compound	case	theory	result
B-doped layered hexagonal GaN (4.17% of cation sites, layers held flat)	pinned to the wurtzite polymorph's (0001) surface mesh, biaxial in-plane strain of -3%, cation disorder from a single Ga46B2N48 SQS	r2SCAN+rVV10	effective CN of Ga 3.2; mean bond length at Ga sites 1.851 Å; effective CN of B 3.0; mean bond length at B sites 1.468 Å; effective CN of N 2.9; mean bond length at N sites 1.804 Å
Ga-doped antipolar orthorhombic Pbca Hf0.5Zr0.5O2 with 6.25% Ga on the cation sites and 1.56% charge-compensating O vacancies on the O sites	+1% biaxial strain relative to the polar phase's (001) plane, lowest-energy orientation for this phase, one Hf15Zr15Ga2O63 SQS cell	r2SCAN+rVV10	effective CN of Ga 4.9; mean bond length at Ga sites 1.985 Å; effective CN of Hf 6.8; mean bond length at Hf sites 2.139 Å; effective CN of Zr 6.6; mean bond length at Zr sites 2.147 Å
wurtzite GaN with Lu on 8.33% of the cation sites	stress-free, one quasi-random Ga44Lu4N48 cell	r2SCAN+rVV10	effective CN of Ga 4.0; mean bond length at Ga sites 1.951 Å; effective CN of Lu 4.0; mean bond length at Lu sites 2.145 Å; effective CN of N 3.9; mean bond length at N sites 1.959 Å
wurtzite GaN alloyed with Sc at 25% of the cation sites	(0001) layer biaxially strained by -1%, one Ga36Sc12N48 quasirandom cell, no configurational averaging	r2SCAN+rVV10	effective CN of Ga 4.0; mean bond length at Ga sites 1.947 Å; effective CN of Sc 4.0; mean bond length at Sc sites 2.066 Å; effective CN of N 3.9; mean bond length at N sites 1.970 Å